HSE12s predicts that Au3In2Bi2 (C2/m) has a D(E) averaged from about 0.2 eV below to about 0.2 eV above EF of 0.356 states/eV per atom.
r²SCAN gives the (110) surface of ScRu2Bi (Fm-3m) (6.8 Å film) a mean nearest-neighbor separation of 2.706 angstrom, a z_max − z_min of the slab's atomic positions of 4.903 angstrom and a minimum distance between any two atoms of 2.625 angstrom.
HSE gives Sc4AgAl3 (Pmmm) a D(E) averaged from about 0.4 eV below to about 0.4 eV above EF of 0.468 states/eV per atom.
r2SCAN+SOC gives a (001)-oriented surface of orthorhombic Hf2 Ir1 Pd1 (Cmcm) (film 8.6 angstroms in thickness) a D(E) averaged from about 0.2 eV below to about 0.2 eV above EF of 0.657 states/eV per atom.